Simulation summary

compound	system	functional	remark	result
the reaction Rh(CH2CHCHCH2)(Cp)* → Rh(CH2CHCHCH2)* + (Cp)* on Rh(111) precovered with 1.9 (Cp) per nm²	1.57 nm² cell	RPBE//rev-vdW-DF2	no saddle, as the path falls straight to the products; the top lies below the separated reactants or products	energy of the proposed path's top relative to the gas-phase reactant 1.31 eV
the reaction Ru(CH2CHCHCH2)(CO)3* → Ru(CO)3* + CH2CHCHCH2* on Ru(0001) precovered with 10.1 H per nm²	1.59 nm² cell	r²SCAN+rVV10//rev-vdW-DF2	the same calculation in rev-vdW-DF2 missed its lab check on clean surfaces' barriers; the barrier may be too high, as the path starts above the reactants' lowest state; the search may have missed a lower arrangement of the layer; no saddle was found on the path	energy of the proposed path's top relative to the gas-phase reactant -3.05 eV; energy of the proposed path's top less that on the clean surface, both relative to the gas 1.45 eV
the reaction MoO2I2* → MoO2I* + I* on Mo(321) precovered with 16.2 B per nm²	1.11 nm² cell	r²SCAN+rVV10//rev-vdW-DF2	the same calculation in rev-vdW-DF2 missed its lab check on clean surfaces' barriers; the search may have missed a lower arrangement of the layer; no saddle was found on the path	energy of the proposed path's top relative to the gas-phase reactant -3.69 eV; energy of the proposed path's top less that on the clean surface, both relative to the gas 3.95 eV
elementary step Al(CH₃)₂Cl* → Al(CH₃)₂* + Cl* on CoAl(110) (Al/Co termination, Co precoverage 17.6 nm⁻²)	supercell area of 0.91 nm²	r²SCAN+rVV10//rev-vdW-DF2	the same calculation in rev-vdW-DF2 missed its lab check on clean surfaces' barriers; the energy of spin polarization is rev-vdW-DF2's; no saddle, as the path falls straight to the products; the slab's lower magnetic state isn't used; a reactant or product has no intact minimum; further bonds break past the saddle	energy of the proposed path's top relative to the gas-phase reactant -2.58 eV